First-principles data

La2Ni3AuGa4 (space group #115); DFT-r2SCAN; bare Drude plasma energy: 4.27 eV; minimum unscreened ħω_p over polarizations: 3.16 eV; lowest-energy plasmon: 13.06 eV; −ε_1/ε_2 at 633 nm: 0.41; opaque-surface solar absorptance α_sol: 37 %; visible light transmittance of a 10 nm film: 33 %
Na4UMo4O16 (space group I41/a); r2SCAN+U; 6d orbital population per U atom (occupied states): 1.4; U 6d-band center vs. VBM (occupied states): -5.05 eV; 5f orbital population per U atom (occupied states): 2.6; U 5f-band center vs. VBM (occupied states): -0.98 eV; 4d orbital population per Mo atom (occupied states): 3.4; Mo 4d-band center vs. VBM (occupied states): -5.32 eV
Ca4CuZn (space group #123); DFT-r2SCAN; spectral extent of optical hyperbolicity: 0.00 eV; average interband ε₂ between 800 and 2500 nm: 19
Tl3Mn2USe6 (space group #12); r2SCAN+rVV10; Mn spin moment magnitude (with SOC): 4.38 μB; U spin moment magnitude (with SOC): 1.46 μB; net spin magnetisation including spin-orbit coupling: 10.92 μB per formula unit
RhPtIn4 (space group P4/mmm); DFT-r2SCAN; ε″ (interband, 0.5 eV): 47; ε″ (interband, 0.75 eV): 31; ε″ (interband, 1 eV): 23; ε″ (interband, 1.25 eV): 14; ε″ (interband, 1.5 eV): 7.5; ε″ (interband, 2 eV): 5.9
CaPdZn2 (space group Pnma); DFT-r2SCAN; ε′(633 nm): -9.1; ε_2 at 633 nm: 14
Sc2CoIr5B2 (space group #127); DFT-r2SCAN; calculated band gap: 0.00 eV
SrYbI2F2 (space group #99); r2SCAN+rVV10; distance between the nearest ytterbium and fluorine atoms: 2.41 Å; distance between the nearest strontium and fluorine atoms: 2.47 Å; distance between the nearest ytterbium and iodine atoms: 3.29 Å; distance between the nearest strontium and iodine atoms: 3.35 Å
NbAl (space group #123); DFT-r2SCAN; absorption cross section per unit volume of a small sphere in water from 400 to 700 nm: 16 μm²/μm³; absorption cross section per unit volume of a small sphere in water from 700 to 1350 nm: 5.1 μm²/μm³
C15H9I2N (space group #2); r2SCAN+rVV10; average QTAIM atomic volume of C: 10.6 Å³; average QTAIM atomic volume of H: 6.8 Å³; average QTAIM atomic volume of N: 16.2 Å³; average QTAIM atomic volume of I: 45.8 Å³
TlBF4 (space group #62); DFT-r2SCAN; m_e* along b: 0.68 m₀; effective electron mass in the c direction: 0.73 m₀; a-axis electron effective mass: 1.0 m₀
AgAu7In2Bi2 (space group #12); DFT-r2SCAN; mean atomic volume: 22.2 A^3/atom
Hf2NbRu5B2 (space group #127); DFT-r2SCAN; distance between the nearest ruthenium and boron atoms: 2.21 Å; distance between the nearest niobium and ruthenium atoms: 2.65 Å; distance between the nearest hafnium and boron atoms: 2.70 Å
Ag2RhIn (space group #123); DFT-r2SCAN; g(E_F): 0.22 per eV per atom
Sr2Ca2Bi2Se (space group #139); r2SCAN shifted to the HSE06 gap+SOC; n(0): 3.32; high-frequency dielectric constant: 11.0; real part of the complex refractive index at 589 nm: 3.62; Δn(λ → ∞): 0.194; birefringence Δn at 589 nm: 0.194; E_onset (direct absorption, α = 1/μm): 0.75 eV
Ba2AuBi3 (space group Pmm2); r2SCAN+rVV10; ρλ along the worst axis: 55.9 ×10⁻¹⁶ Ω m²
LaMg2Ga4 (space group #71); DFT-r2SCAN; reflectivity for light of wavelength 450 nm: 58 %; reflectivity for light of wavelength 550 nm: 52 %; reflectivity for light of wavelength 633 nm: 53 %; reflectivity for light of wavelength 650 nm: 53 %
C12H12F6N4Si (space group #2); DFT-HSE06; calculated band gap: 4.45 eV
Na2Ga2Te3S (space group #5); r2SCAN+rVV10; Te 5p-band center vs. VBM (occupied states): -1.67 eV; 3p orbital population per S atom (occupied states): 4.8; S 3p-band center vs. VBM (occupied states): -2.58 eV
4H-BaCrO3; r2SCAN+U; normalized volume derivative of the magnetic moment, (V/M)(dM/dV): 0.82; bulk modulus under hydrostatic loading: 134 GPa
NaSrNpBr6 (space group #163); r2SCAN+rVV10; distance between the nearest neptunium and bromine atoms: 2.90 Å; distance between the nearest sodium and bromine atoms: 2.91 Å; distance between the nearest strontium and bromine atoms: 3.05 Å
C16H24Br4N2Zn (space group #1); r2SCAN+rVV10; 2p orbital population per N atom (occupied states): 3.5; N 2p-band center vs. VBM (occupied states): -6.77 eV; 1s orbital population per H atom (occupied states): 0.6; H 1s-band center vs. VBM (occupied states): -4.95 eV; 3d orbital population per Zn atom (occupied states): 10; Zn 3d-band center vs. VBM (occupied states): -4.93 eV
Ca16Fe5Ti11O47 (space group P1); r2SCAN+U; mean atomic volume: 11.3 A^3/atom
Ni2Au2In (space group #74); DFT-r2SCAN; principal EFG component V_zz at the Ni site: -0.78 ×10²¹ V/m²; EFG asymmetry (Ni): 0.05; magnitude of C_Q(Ni): 3.05 MHz; highest Ni NQR frequency: 1.52 MHz; principal EFG component V_zz at the In site: 11.0 ×10²¹ V/m²; EFG asymmetry (In): 0.82